Simulation summary

- ZB GaAs, defect pair of a substitutional carbon impurity at the arsenic site and a gallium-on-arsenic antisite defect, charge state -1, Cs symmetry: r2SCAN meta-GGA (remark: the structure may be metastable in r2SCAN; may depend on the cell's size and k-points) mean C–Ga distance (defect C to 4 Ga neighbours) 2.042 Å, total spin magnetic moment 0 μB